DFT results

Compound	Symmetry	Functional	Remark	Average electron effective mass [m_0]
Al5N3O3	Pmm2, orthorhombic	GGA-PBEsol	doubtful	0.52
sodium lithium magnesium telluride NaLiMgTe2	P3m1, trigonal	GGA-PBEsol	-	0.18
Be2Mg2Se3S	Cm	WC	-	0.52
barium palladium oxide BaPdO3	R-3, rhombohedral	HSE06	-	2.25
RbInGeBr6	P312, trigonal	LAK	doubtful: it relaxed to a cell whose proportions differ from the given one's by over 8%	0.69
Ba2LuO3F	P4/nmm, tetragonal	GGA-PBEsol	-	0.68
potassium lithium selenide KLiSe	P-6m2, hexagonal	TASK	-	0.37
Al4SbAs3	P-43m	r²SCAN	-	0.20
Sr-Zr-Rh-Al compound SrZrRhAl	F-43m, cubic	mBJ	-	0.24
potassium lithium fluoride KLi2F3	I4/mmm, tetragonal	GGA-PBEsol	-	0.62
SrLuAuS3	Cmcm	vdW-DF	-	0.74
NaBSiS4	I-4, tetragonal	r²SCAN	doubtful	0.70